Calculated properties

Sr2HfIrO6 (space group C2/m) | DFT-r2SCAN | lattice constant a 9.819 Å | lattice constant b 5.661 Å | lattice constant c 5.719 Å | density 8.237 g/cm³ | mean distance to the nearest neighbour 2.115 Å | β of the conventional cell 125.5 °
WSnO4 (space group Pnna, orthorhombic), shear strain of +3.6% between the [010] and [001] directions | MS1 | calculated smallest direct gap 1.542 eV [measured: unstrained WSnO4 (β, cubic, P213): band gap 2.6 eV]
BaCa2ScO4F (space group I4/mcm, tetragonal) | DFT-PBEsol | mean electron effective mass 0.86 electron masses
RaMnSO6 (space group P312), at 6 GPa | BEEF-vdW | net magnetic moment 0.33 μB per atom